Simulation summary

DFT-LDA predicts that the (110) facet of tetragonal silver indium diselenide (4.4 Å thick film) has a surface formation energy of 0.42 J m⁻².
DFT (PBEsol) predicts that the (100) surface of ZrFePdSi2 (space group I-4m2) (7.7 Å film) (remark: doubtful) has a work function Φ of 4.19 eV.